Calculated properties

We ran r²SCAN on HSE06 geometries on an Y(Hf) center in polar orthorhombic HfO₂ (space group Pca2₁) (charge 0, spin 1/2, about C1 symmetry, nucleus: Hf with 7 O at 2.03 to 2.25 Å, 2.25 Å from the atom with the most spin) (remark: a lower, rearranged state exists; the defect's images may have set the spin's place; the electron may be partly the host's own; the isotropic part lacks core polarization) and found that its isotropic ¹⁷⁷Hf hyperfine coupling a is -9.20 MHz and its axial ¹⁷⁷Hf hyperfine coupling b (A∥ = a + 2b) is 0.33 MHz.
When S on O's site in HfZrO4 (space group Pc) (polar orthorhombic phase, Hf and Zr in alternate (001) planes, charge -1, spin 1/2, on the O site with 1 Hf and 2 Zr at a mean 2.11 Å, about C1 symmetry, nucleus: Hf with 7 O at 2.06 to 2.24 Å, 3.29 Å from the atom with the most spin) is calculated with PBEsol on HSE06 geometries (remark: hardly checked against measurements for such a metal; the isotropic part lacks core polarization), the isotropic ¹⁷⁷Hf hyperfine coupling a is 14.9 MHz and the axial ¹⁷⁷Hf hyperfine coupling b (A∥ = a + 2b) is -0.98 MHz.